First-principles data

At the LDA+U level, Ba2Cu2Cd2S5 in C2/m shows a conduction-band effective mass of 0.21 m0.

According to HSE06 hybrid DFT, a (11-20) slab of Hf2S in P63/mmc (6.7 Å thick film) has an electronic DOS in a window of about ±0.2 eV centered on the Fermi energy of 0.494 states/eV per atom.

According to DFT (PBEsol), a (1 0 0) slab of Sr2ZnPAs in P21/m (14.1 Å thick film) has a surface energy of 0.41 J/m2.

At the DFT (PBEsol) level, a (1 0 0) slab of Ti2Pt3Zn in C2/m (12.3 Å thick film) shows an electronic DOS in a window of about ±0.2 eV centered on the Fermi energy of 0.764 states/eV per atom, a spin polarization ratio near the Fermi energy of -2.89 % and a highest spin magnetic moment among all atomic sites of 0.339 μ_B.

According to r2SCAN meta-GGA, a (0 0 1) slab of Y3PSb2 in I4/mmm (8.9 Å thick film) has an electronic DOS in a window of about ±0.2 eV centered on the Fermi energy of 0.115 states/eV per atom.

At the DFT (PBEsol) level, a (1 0 1) slab of ordered CoIn0.2Al0.8 in P4/mmm (5.6 Å thick film) shows a vacuum work function of 4.08 eV.

At the DFT (PBEsol) level, a Ta substitutional on Nb (Ta(Nb)) in Nb3S4 in P63/m (1 out of 12) shows an electronic DOS in a window of about ±0.4 eV centered on the Fermi energy of 0.399 states/eV per atom.

According to Stillinger-Weber (force field), Hg3Zn2SeTe4 in Imm2 has a cell volume per atom of 30.3 Å³ per atom.

At the DFT (PBEsol) level, a (1 0 0) slab of LaAuZn2In in I-4m2 (6.5 Å thick film) shows a surface energy of 1.09 J/m2.

At the v2-sregTM level, the (100) surface of ZrIr2In in I4/mmm (4.3 Å film) (remark: doubtful) shows an electronic DOS in a window of about ±0.2 eV centered on the Fermi energy of 0.682 states/eV per atom.

According to r2SCAN meta-GGA, the (010) surface of NaNiO2 in P21/c (9.0 Å film) has a highest spin magnetic moment among all atomic sites of 1.455 μ_B.

At the SCAN+rVV10 level, a neutral F interstitial defect (F(i)) in K2Li2PbO4 in C2/m (27-atom supercell, referenced to the pure elements) (remark: doubtful: it includes the strain energy of another functional's geometry) shows a formation enthalpy of -0.95 eV.

At the rMS-RPBEl level, a (1 1 0) slab of Ti2Pt2InBi in I-42d (8.8 Å thick film) (remark: doubtful: it includes the strain energy of another functional's geometry) shows a surface energy of 1.47 J/m2.

According to r2SCAN+rVV10, the (001) surface of Mn3P in Cmcm (6.9 Å film) (remark: not the ground state) has an electronic DOS in a window of about ±0.2 eV centered on the Fermi energy of 0.588 states/eV per atom, a spin polarization ratio near the Fermi energy of -24.00 % and a highest spin magnetic moment among all atomic sites of 4.060 μ_B.

At the r2SCAN meta-GGA level, a neutral Sn vacancy (V(Sn)) (site 2 of 2) in Pb3CdSn2Te6 in Pm (cell size N_atoms = 24) shows an electronic DOS in a window of about ±0.4 eV centered on the Fermi energy of 0.213 states/eV per atom.

At the r2SCAN meta-GGA level, the neutral In self-interstitial (In(i)) in SrPtIn4 in P21/m (cell size N_atoms = 24) shows an electronic DOS in a window of about ±0.4 eV centered on the Fermi energy of 0.285 states/eV per atom.

According to HSEsol+SOC, a (11-20) slab of Rb2LiIrH6 in P-3m1 (11.8 Å thick film) has a calculated energy gap of 3.14 eV.

At the PBEsol+DMFT level, MoRu4Al3 in P4/mmm shows a max. long-lived d moment (PM state) of 0.049 μ_B and a maximum short-time (τ = 0) d-shell moment of 1.697 μ_B.

At the DFT-LDA level, the (0001) surface of rhombohedral Ni3Se2 in R32 (19.0 Å film) shows an electronic DOS in a window of about ±0.2 eV centered on the Fermi energy of 0.655 states/eV per atom.

According to rev-vdW-DF2, a P substitutional on Se (P(Se)) in 2H-NbSe2 in P63/mmc (1 out of 16) has a substitution energy E_sub of 1.11 eV.

At the PBEsol+DMFT level, CoNi4Cu in P4/mmm shows a max. long-lived d moment (PM state) of 1.066 μ_B, a maximum short-time (τ = 0) d-shell moment of 1.678 μ_B and an effective mass enhancement of 2.348.

At the HSE03+SOC level, a (1 0 0) slab of Pd2AuGa2 in P4/mbm (3.6 Å thick film) shows an electronic DOS in a window of about ±0.2 eV centered on the Fermi energy of 0.458 states/eV per atom.

At the r2SCAN meta-GGA level, Ti5Ru6Zn in Immm shows an electronic DOS in a window of about ±0.4 eV centered on the Fermi energy of 0.489 states/eV per atom.

At the MACE-MPA-0 (machine-learned potential) level, Cu4SiGeSe6 in Cm shows an arithmetic mean of the Voigt and Reuss shear moduli of 20.87 GPa, a VRH Young's modulus of 55.57 GPa, a frequency of the highest optical mode at Γ in the computed cell of 371.8 1/cm, an excess enthalpy over a mechanical mixture of Cmc21 Cu2SiSe3 and Cmc21 Cu2GeSe3 of -0.936 meV/atom, a ν_VRH of 0.331 and a polycrystalline longitudinal sound velocity of 3.968 km/s.